First-principles data

formula, space group, system, theory, result
BIr3Sc(210) surface, "Pm-3m, no. 221", -, r²SCAN, surface energy γ 2.38 J/m²
Mn2MoGe, Fm-3m, "double counting: fixed, bands: r2scan, kelvin: 600", "r²SCAN+DMFT at 600 K with a fixed double counting, paramagnetic", "PM-state E_gap (DMFT) 0.0 eV; DMFT mass enhancement 1/Z 1.23; γ per formula unit (DMFT) 2.9 mJ/(mol K²); maximum persistent local moment μ_loc (one Cartesian component, paramagnetic DMFT) 0.11 Bohr magnetons; maximum root-mean-square z component of the instantaneous local moment in DMFT 1.80 Bohr magnetons"
Ga2IrO5, "P2/m, no. 10", -, r²SCAN, magnetic moment per atom 0.04 μB/atom
CuO5SbZr, "P2_1/c, no. 14", -, r²SCAN+rVV10, cell volume per atom 11.6 Å3/atom
CrMg3N6Ti2, "P2/c, no. 13", -, PBEsol, maximum local magnetic moment 1.39 Bohr magnetons; saturation magnetization 0.00 T; magnitude of the spin polarisation P at the Fermi energy 0.00 %; magnetic energy difference ΔE = E_other − EFM (lowest-energy other order) -9 meV per magnetic atom
Ti2Fe3Sb, P-3m1, -, r²SCAN, cell volume per atom 14.3 Å3/atom
BrCoF(010) surface, "Pmn2_1, no. 31", -, r²SCAN+rVV10, surface energy γ 0.12 J/m²
Fe5GeZr, "P4/nmm, no. 129", -, r²SCAN, heat of formation -0.23 eV atom⁻¹